Q: What does PBEsol give for CaYPd5AsP (space group P4mm)?
A: The density of states within about 0.2 eV of the Fermi level is 0.248 states/eV per atom.

Q: What does PBEsol give for Sr2Bi2O2S3 (space group C2/m)?
A: The formation energy is -1.59 eV/atom.

Task: estimate the PBEsol result for ordered LiLuPdSn0.5Si0.5 (space group R3m) (in the unit cell of Li2Lu2Pd2SiGe) (remark: doubtful).
Answer: hole mass (harmonic mean over directions) 0.260 m_e

Q: What does PBEsol give for MnFe8Pt3Pd4 (space group P4mm) (in the unit cell of MnFe8Co3Pd4)?
A: The density of states within about 0.4 eV of the Fermi level is 0.935 states/eV per atom, the spin polarisation near the Fermi level is -29.35 %, the shear modulus (Hill average) is 124.8 GPa, the Young's modulus (Hill average) is 328.5 GPa, the elastic constant C11 is 452.2 GPa and the elastic constant C12 is 166.8 GPa.